In2Sb4Se4Te5 in Cm
functional: HSEsol
calculated electronic band gap: 0.40 eV

ScInAl2N4 in C2/m, (010) surface, 7.6 Å film
functional: r2SCAN meta-GGA
valence band maximum below the vacuum level: 4.28 eV

CsBr<sub>2</sub> in C2/m, monoclinic
functional: r2SCAN meta-GGA
VRH shear modulus G: 2.95 GPa
Young's modulus (Voigt–Reuss–Hill average): 8.05 GPa
ν<sub>VRH</sub>: 0.366
speed of sound (longitudinal, polycrystalline): 2.010 km/s
v<sub>t</sub> (polycrystal): 0.924 km/s
θ<sub>D</sub> from the mean sound velocity: 85.93 K

hexagonal Li3Sb in P63/mmc, Hg substituting for Li (9-fold site), 4.17% Hg
functional: DFT (PBEsol)
remark: doubtful
cell spin magnetic moment: 0.177 Bohr magnetons
highest spin magnetic moment among all atomic sites: 0.024 Bohr magnetons

ZrF4 in P21/c, (001) surface, 7.7 Å film
functional: sX-LDA
valence band maximum below the vacuum level: 12.62 eV

Nb<sub>5</sub>Ir<sub>7</sub> in Pmm2, orthorhombic, Ta<sub>Nb</sub> (site 2 of 3), doped with 20% tantalum
functional: vdW-DF-C09
electronic DOS in a window of about ±0.4 eV centered on the Fermi energy: 0.792 states/eV per atom

pyrochlore Ca<sub>2</sub>Ru<sub>2</sub>O<sub>7</sub>, Li<sub>Ca</sub>, site fraction 1/8
functional: r2SCAN meta-GGA
unit-cell parameter a: 10.12 Å
average distance from the impurity site to the 2 nearest atoms: 1.963 Å
lattice volume change on a per-atom basis: -1.121 %

CsMgBi in P4/nmm, tetragonal, (100)-oriented surface, thickness t = 7.5 Å
functional: TM
CBM depth below vacuum: 2.74 eV